First-principles data

Calculations on La₂Ag₃Al (Cm) with r²SCAN yield a mean distance d_avg of the 10 nearest atoms from the Al site of 3.116 Å.